Compound & Space group & Case & Theory & Substitution energy [eV] \\
\hline
rhombohedral NaCa$_{2}$AgBr$_{6}$ & R3 & Lu on the Ca site (site 1 of 2), 1 in 6 & DFT-PBEsol & 2.2 \\